DFT results

RPBE at r2SCAN's lattice gives a substitutional C impurity at the Si site neighboring a Si monovacancy in zincblende Si$_{0.5}$Ge$_{0.5}$ (an ordered alloy, charge -1, Cs symmetry, local vibrational mode: the 2nd highest of 3) (remark: the ground state's spin is unsure; the cell may be too small) a harmonic wavenumber (64-site cell, one k-point) of 515 cm-1.
r2SCAN meta-GGA gives the recoil ejection of H from the surface of initially clean Si(100)-p(2×2) (asymmetric dimers) with 0.8 HBr/nm² added (kick along the outward normal to the H atom, which has 1 H-Si bond to the surface and lies 0.63 Å below the highest atom, 1.18 nm² cell at 0 K) (remark: Bader's method divides the host's own bonds unreliably) a mean Bader charge of the Si bonded to it (before the kick) of 0.76 e.